DFT results

Calculations on the (10-10) surface of Hf2GaN [P63/mmc] (11.0 Å film) with r2SCAN yield a computed band gap of 0.0 eV.
With MACE-MPA-0 (machine-learned potential), we obtain for Cr2NbMoN4 (chromium niobium molybdenum nitride) [No. 156] an elastic constant C44 of 122.9 GPa, a Hill-averaged Poisson ratio of 0.312, a speed of sound (longitudinal, polycrystalline) of 8.329 km s⁻¹, a v_t (polycrystal) of 4.357 km s⁻¹ and an elastic Debye temperature θ_D of 685.0 K.
Calculations on Al incorporated on the Ge sublattice (Al(Ge)) (next to 1 Si and 3 Sn) in Sn7Ge2Si5 [No. 160] (substituted fraction x = 1/6) with rev-vdW-DF2 (remark: doubtful: it includes the strain energy of another functional's geometry) yield a substitutional energy of 0.2 eV.
Calculations on Ni2ZnSn3Pb intermetallic [No. 8] with HSE06 yield a ΔE_f of -0.1 eV per atom.
With r2SCAN, we obtain for RuFeP4 (ruthenium iron phosphide) [No. 10] a computed minimum vertical band gap of 0.838 eV.
With PBEsol, we obtain for HfTiN2Se [C2/m] a computed band gap of 0.0 eV.
With LDA, we obtain for a neutral vacancy on the P sublattice (V(P)) (site 2 of 7) in Ga4B3P7 [No. 8] (42-atom supercell) (remark: doubtful: the moment doesn't fit the electron count, so bands are partly filled on this k-mesh) a total magnetic moment per cell of 0.643 μ_B and a highest spin magnetic moment among all atomic sites of 0.056 μ_B.
With HSE06, we obtain for Sn incorporated on the Pb sublattice (Sn(Pb)) (next to 2 S and 4 Se) in ordered PbS0.5Se0.5 [No. 65] (Sn doping level: 6.25%) a cell parameter a of 8.583 angstrom, a b lattice parameter of 12.13 angstrom, a cell parameter along the c axis of 8.568 angstrom, a mean dopant-site bond length (CN = 6) of 2.997 angstrom and a change in cell volume per atom of -0.314 %.
With vdW-DF3-opt2, we obtain for neutral antisite La on the Rh sublattice (La(Rh)) in LaRhPF [No. 129] (32-atom supercell) a density of states within about 0.4 eV of the Fermi energy of 0.453 states/eV per atom.
Calculations on the (110) surface of NiAlS2 [I-42d] (7.3 Å film) with mBEEF yield a highest spin magnetic moment among all atomic sites of 1.028 μ_B.
Calculations on Zr3MoHf2Ta2C4N4 [C2/m] with PET-MAD-S 1.6 (machine-learned potential) yield a volume per atom of 12 Å3/atom.
With PBEsol, we obtain for a neutral vacancy on the O sublattice (V(O)) in Rb3OI [No. 194] (30-atom supercell, referenced to the pure elements) an E_f of 3.9 eV.